| formula | case | functional | r(Ru-Cl) at the TS, bond formed [angstrom] | Ru–Cl distance at the saddle point, shorter of two bonds broken by the reaction [angstrom] | Ru-Cl distance at the transition state, a bond that the reaction breaks, longer of two [angstrom] | lower limit of the imaginary vibrational frequency at the transition state [cm^-1] |
|---|---|---|---|---|---|---|
| Cl-covered Ru(0001) (4.0 Cl atoms per nm² on the terrace) | etch step *RuCl + *Cl → RuCl2(g) (the Ru is an adatom, and takes Cl from the terrace), 1.01 nm² cell | r2SCAN+rVV10 | 2.41 | 3.07 | 3.13 | 53 |